First-principles data

According to DFT (PBEsol), RbKO2 (C2/c) has a bulk elastic modulus of 33 GPa.

According to vdW-DF2, Cd6ZrO8 (Fm-3m) has a bulk elastic modulus of 98 GPa.

At the DFT (PBEsol) level, Ba4SbTe2Cl (I4/mmm) shows a bulk elastic modulus of 29 GPa.

According to DFT (PBEsol), NaBaAs (P-6m2) has a bulk elastic modulus of 31 GPa.